DFT results

## hydroxylated α-Al2O3(0001), with 15.3 bridging OH per nm², C atom (in CH3O3S, which has no bond to the surface; bonded to 3 H and S) of reacted MeSO3H (split into CH3O3S (with no bond to the surface) and H (on O)), coverage 0.73 per nm²
HSE06 ΔSCF on r²SCAN+rVV10 geometries results
remark: not checked against measurements; other products may be lower
C 1s XPS chemical shift vs. gas-phase CH3SO3H (C bonded to 3 H and S): -2.10 eV

## am-SiO2 with a surface concentration of 4.1 Si-CH3 moieties per nm², C atom (in C3H6O2; bonded to 2 H and 2 C) of reacted EtCOOH (turned into C4H9O2 (with CH3 from the slab, on Si)), surface coverage 0.69 nm⁻²
r²SCAN ΔSCF on r²SCAN+rVV10 geometries results
remark: not checked against measurements; one small patch, and a learned potential made the glass; other products may be lower
core-level C 1s binding-energy shift (relative to C bonded to 2 H and 2 C in gaseous EtCOOH): -1.47 eV
initial-state part of the C 1s shift (relative to C bonded to 2 H and 2 C in gaseous EtCOOH): -0.58 eV
final-state (screening) part of the C 1s shift (relative to C bonded to 2 H and 2 C in gaseous EtCOOH): -0.89 eV

## bare a-InGaZnO4, C atom (bonded to H and 2 C, and to Ga of the surface) of intact adsorbed MgCp2, surface coverage 0.86 nm⁻²
HSE06 ΔSCF on r²SCAN+rVV10 geometries results
remark: not checked against measurements; one small patch, and a learned potential made the glass; partly dissociated, with a bond stretched by over 18%; at best metastable, as a reacted form is lower
C 1s binding energy shift relative to C bonded to H, 2 C and Mg in gas-phase MgCp2: -0.56 eV

## (2×2)-O_hcp/Ru(0001) at θ_O = 0.25, C atom (bonded to 4 C) of intact adsorbed tBuCOOH, surface coverage 0.99 nm⁻²
RPBE ΔSCF on r²SCAN+rVV10 geometries results
remark: not checked against measurements; the hole is probably overscreened in this small cell
core-level C 1s binding-energy shift (relative to C bonded to 4 C in gaseous tBuCOOH, after adding the adsorbate-free surface's work function): -0.54 eV